## Mg2CdZnTe4 [R3m]
PET-OMAD-S (machine-learned potential) results
stiffness matrix element C44: 31.67 GPa
polycrystalline Poisson's ratio ν (Hill average): 0.322
polycrystalline longitudinal elastic wave velocity v_l: 3.659 km/s
v_t (polycrystal): 1.874 km/s
Debye characteristic temperature from elastic data: 212.9 K

## Nb3N2 [R-3c]
MACE-MPA-0 (machine-learned potential) results
stiffness matrix element C44: 143.5 GPa
polycrystalline Poisson's ratio ν (Hill average): 0.297
polycrystalline longitudinal elastic wave velocity v_l: 7.513 km/s
v_t (polycrystal): 4.039 km/s
Debye characteristic temperature from elastic data: 576.4 K

## Li7O2Cl3 [I4/mmm, #139]
MACE-MPA-0 (machine-learned potential) results
stiffness matrix element C44: 26.12 GPa
polycrystalline Poisson's ratio ν (Hill average): 0.252
polycrystalline longitudinal elastic wave velocity v_l: 6.717 km/s
v_t (polycrystal): 3.870 km/s
Debye characteristic temperature from elastic data: 542.7 K

## Y2AuIn [P4/mmm, #123]
PET-OMAD-S (machine-learned potential) results
stiffness matrix element C44: 42.27 GPa
polycrystalline Poisson's ratio ν (Hill average): 0.322
polycrystalline longitudinal elastic wave velocity v_l: 3.576 km/s
v_t (polycrystal): 1.834 km/s
Debye characteristic temperature from elastic data: 212.2 K

## Pb2CGe [P3m1]
PET-MAD-S 1.6 (machine-learned potential) results
stiffness matrix element C44: 20.62 GPa
polycrystalline Poisson's ratio ν (Hill average): 0.314
polycrystalline longitudinal elastic wave velocity v_l: 3.246 km/s
v_t (polycrystal): 1.691 km/s
Debye characteristic temperature from elastic data: 191.8 K

## CaRu2O6 [P-31m, #162]
GGA-PBEsol results
stiffness matrix element C44: 42.60 GPa
polycrystalline Poisson's ratio ν (Hill average): 0.318
polycrystalline longitudinal elastic wave velocity v_l: 5.681 km/s
v_t (polycrystal): 2.937 km/s
Debye characteristic temperature from elastic data: 423.0 K

## CsK2I3 [P-3m1, #164]
PET-MAD-S 1.6+D3(BJ) (machine-learned potential) results
stiffness matrix element C44: 11.36 GPa
polycrystalline Poisson's ratio ν (Hill average): 0.275
polycrystalline longitudinal elastic wave velocity v_l: 2.425 km/s
v_t (polycrystal): 1.351 km/s
Debye characteristic temperature from elastic data: 124.2 K

## ordered Mg0.5Hg0.5PbP2 [I-4, #82]
GGA-PBEsol results
stiffness matrix element C44: 31.90 GPa
Γ-point frequency of the computational cell's topmost phonon branch: 352.7 cm^-1
polycrystalline Poisson's ratio ν (Hill average): 0.317
polycrystalline longitudinal elastic wave velocity v_l: 3.787 km/s
v_t (polycrystal): 1.960 km/s
Debye characteristic temperature from elastic data: 219.5 K